DFT results

| Compound | Symmetry | Case | Functional | Computed smallest direct gap [eV] |
|---|---|---|---|---|
| tetragonal In2N5Sc2Y | I4/mmm | (110)-oriented surface, t_film = 4.6 Å | HSE | 1.047 |